Calculated properties

When TaPt (space group Cmcm, No. 63) is calculated with r2SCAN+SOC, the formation energy is -0.60 eV per atom.
When Au4SnIn (space group Cmmm) is calculated with PET-OMat-S (machine-learned potential), the formation energy is -0.14 eV per atom.
When CuAlTe2 (space group I-42d) is calculated with r2SCAN+D3(BJ), the formation energy is -0.39 eV per atom.
We ran OFR2 on Ta2TiMo9 (space group Immm, No. 71) and found that its formation energy is -0.12 eV per atom.
When Li2YScSe2S2 (space group P2/m) is calculated with DFT-r2SCAN, the formation energy is -1.99 eV per atom.
When CaPdTe (space group F-43m, No. 216) is calculated with MS2 (remark: doubtful: it includes the strain energy of another functional's geometry), the formation energy is -1.05 eV per atom.
When CuAgZnGeS4 (space group I-4, No. 82) is calculated with MS-B86bl, the formation energy is -0.30 eV per atom.
We ran MACE-MPA-0 (machine-learned potential) on BaIrRhO6 (space group P312, No. 149) and found that its formation energy is -1.43 eV per atom.
We ran SCAN on Ca3Sn2PbS6 (space group C2/m, No. 12) (remark: doubtful: it includes the strain energy of another functional's geometry) and found that its formation energy is -1.45 eV per atom.
When RhPtCu2Te8 (space group C2/m, No. 12) is calculated with vdW-DF2, the formation energy is -0.16 eV per atom.
We ran rSCAN on CS2 (space group Pa-3, No. 205) (remark: doubtful: it includes the strain energy of another functional's geometry) and found that its formation energy is 0.21 eV per atom.
We ran DFT-HSE06 on BaRu2Sb2 (space group I4/mmm, No. 139) and found that its formation energy is -0.58 eV per atom.